Simulation summary

SiH3F adsorbed on Si-terminated HfSi(210) (axes b < c < a)
functional: rev-vdW-DF2
shortest Si–Hf bond length between adsorbate and surface: 2.80 angstrom
shortest Si-Si bond length at the adsorbate/surface interface: 2.87 angstrom
shortest H–Hf bond length between adsorbate and surface: 1.97 angstrom
d_F–Si of the adsorbed species: 1.63 angstrom
maximum Si-H bond length within the adsorbate: 1.64 angstrom